Computed values

compound; space group; case; theory; result
3R-niobium(IV) sulfide; -; [11-20]–[1-100] shear strain: +1.5%; rVV10; "electronic DOS in a window of about ±0.2 eV centered on the Fermi energy 0.990 states/eV per atom; ⟨vF⟩ 2.074 10⁵ m/s; energy difference ΔE with respect to the unstrained lattice 0.741 meV atom⁻¹; shearing stress (τ) 0.790 GPa"
Ru2CuAl3; P3m1; -; optB88-vdW; electronic DOS in a window of about ±0.2 eV centered on the Fermi energy 0.605 states/eV per atom
W5MoSi2 (tungsten molybdenum silicide); P-4m2; at the lattice parameters of V5MoSi2; OFR2; electronic DOS in a window of about ±0.2 eV centered on the Fermi energy 0.377 states/eV per atom
intermetallic TaAlCu4; F-43m; -; PBEsol; electronic DOS in a window of about ±0.2 eV centered on the Fermi energy 0.882 states/eV per atom
NbTiN (niobium titanium nitride); P4/nmm; -; vdW-DF3-opt2; electronic DOS in a window of about ±0.2 eV centered on the Fermi energy 0.389 states/eV per atom
Rh2AgZn3; P4/mmm; -; r2SCAN; "electronic DOS in a window of about ±0.2 eV centered on the Fermi energy 0.230 states/eV per atom; free-carrier plasma energy averaged over all directions 5.336 eV; unscreened plasma energy in the basal plane 5.657 eV; free-carrier plasma energy in the c direction 4.626 eV; orientation-averaged ρλ product 14.40 10⁻¹⁶ Ω m²; ab-plane ρ × λ 12.37 10⁻¹⁶ Ω m²"
intermetallic WPt8; I4/mmm; -; r2SCAN; electronic DOS in a window of about ±0.2 eV centered on the Fermi energy 0.864 states/eV per atom
intermetallic FeRh3Al2; P4/mmm; +3% uniaxial deformation along [100], cell otherwise fixed; HISS; "electronic DOS in a window of about ±0.2 eV centered on the Fermi energy 0.183 states/eV per atom; spin polarization near EF -34.31 %; maximum local spin moment 3.566 μB; energy difference ΔE with respect to the unstrained lattice 8.144 meV atom⁻¹; stress along the uniaxial loading direction (positive for tension) 10.20 GPa"
intermetallic W3Ru; Pm-3n; at the lattice parameters of Ta3Ru; rMS-RPBEl; electronic DOS in a window of about ±0.2 eV centered on the Fermi energy 1.148 states/eV per atom
WAu5; Cmmm; on the lattice of WIr5; HSE06; electronic DOS in a window of about ±0.2 eV centered on the Fermi energy 0.630 states/eV per atom
intermetallic Ba2Ag; R-3m; -; r2SCAN; "electronic DOS in a window of about ±0.2 eV centered on the Fermi energy 1.048 states/eV per atom; ⟨vF⟩ 3.511 10⁵ m/s; free-carrier plasma energy averaged over all directions 2.874 eV; unscreened plasma energy in the basal plane 2.674 eV; free-carrier plasma energy in the c direction 3.237 eV; orientation-averaged ρλ product 23.89 10⁻¹⁶ Ω m²"
LaN; P63/mmc; on the lattice of YN; AM05; "electronic DOS in a window of about ±0.2 eV centered on the Fermi energy 0.272 states/eV per atom; ⟨vF⟩ 3.883 10⁵ m/s"
LaHfP2 (lanthanum hafnium phosphide); R-3m; at the lattice parameters of SrHfP2; LDA; "electronic DOS in a window of about ±0.2 eV centered on the Fermi energy 0.374 states/eV per atom; ⟨vF⟩ 6.488 10⁵ m/s"
HfGeS2; R-3m; -; rev-vdW-DF2; "electronic DOS in a window of about ±0.2 eV centered on the Fermi energy 0.440 states/eV per atom; ⟨vF⟩ 6.482 10⁵ m/s"
GeSiC; P3m1; -; PBEsol+SOC; electronic DOS in a window of about ±0.2 eV centered on the Fermi energy 0.193 states/eV per atom
CuSnS3; R-3; -1.5% uniaxial strain along [0001]; r²SCAN+D3(BJ); electronic DOS in a window of about ±0.2 eV centered on the Fermi energy 0.684 states/eV per atom
intermetallic AgSn2; P63/mmc; at the lattice parameters of AgIn2; r2SCAN; "electronic DOS in a window of about ±0.2 eV centered on the Fermi energy 0.379 states/eV per atom; free-carrier plasma energy averaged over all directions 8.023 eV; unscreened plasma energy in the basal plane 8.336 eV; free-carrier plasma energy in the c direction 7.357 eV; orientation-averaged ρλ product 9.529 10⁻¹⁶ Ω m²; ab-plane ρ × λ 8.872 10⁻¹⁶ Ω m²"
Ti3RuPd4; P4/mmm; -; r²SCAN+D3(BJ)-ATM; electronic DOS in a window of about ±0.2 eV centered on the Fermi energy 0.489 states/eV per atom
B20 nickel monosilicide; -; +2.4% uniaxial deformation along [111], cell otherwise fixed; r2SCAN; "electronic DOS in a window of about ±0.2 eV centered on the Fermi energy 0.320 states/eV per atom; energy difference ΔE with respect to the unstrained lattice 5.910 meV atom⁻¹; stress along the uniaxial loading direction (positive for tension) 6.739 GPa"
Ti2W2GeSi; P4mm; -; LAK; electronic DOS in a window of about ±0.2 eV centered on the Fermi energy 0.627 states/eV per atom
Sc2IrNi3; R-3m; -; HISS; electronic DOS in a window of about ±0.2 eV centered on the Fermi energy 0.503 states/eV per atom
intermetallic Ni2CuAl2; P3m1; -; LDA; electronic DOS in a window of about ±0.2 eV centered on the Fermi energy 0.532 states/eV per atom
Sn7Si (tin silicide); P-43m; -; LDA; electronic DOS in a window of about ±0.2 eV centered on the Fermi energy 0.067 states/eV per atom
Pb2GeSn; P3m1; -1.6% biaxial strain in the (0001) plane; HSE06; "electronic DOS in a window of about ±0.2 eV centered on the Fermi energy 0.112 states/eV per atom; ⟨σ∥⟩ (tension positive) -1.453 GPa"
PtPdNi2Si2; P4mm; -; rMS-RPBEl; electronic DOS in a window of about ±0.2 eV centered on the Fermi energy 0.154 states/eV per atom
intermetallic ZrZnCu; P-6m2; -; AM05+SOC; "electronic DOS in a window of about ±0.2 eV centered on the Fermi energy 0.585 states/eV per atom; ⟨vF⟩ 4.262 10⁵ m/s"
AuAg3; Pmm2; -; SCAN+rVV10; "electronic DOS in a window of about ±0.2 eV centered on the Fermi energy 0.239 states/eV per atom; ⟨vF⟩ 11.88 10⁵ m/s"
AgIn4Sb (silver indium antimonide); C2/m; -; HISS+SOC; electronic DOS in a window of about ±0.2 eV centered on the Fermi energy 0.372 states/eV per atom
HfTi2; P-62m; on the lattice of HfZr2; HISS; electronic DOS in a window of about ±0.2 eV centered on the Fermi energy 0.693 states/eV per atom
Sn3Ge2Pb; I-4m2; -; PBEsol; "electronic DOS in a window of about ±0.2 eV centered on the Fermi energy 0.138 states/eV per atom; G_Hill 21.43 GPa; VRH-averaged elastic modulus E 55.42 GPa; C11 75.89 GPa; C12 23.92 GPa; C13 34.37 GPa"
CoPtAl5; Cm; -; HSE06; electronic DOS in a window of about ±0.2 eV centered on the Fermi energy 0.255 states/eV per atom
intermetallic Ti2MoPd; P4/mmm; -; vdW-DF3-opt1; "electronic DOS in a window of about ±0.2 eV centered on the Fermi energy 0.670 states/eV per atom; ⟨vF⟩ 3.205 10⁵ m/s"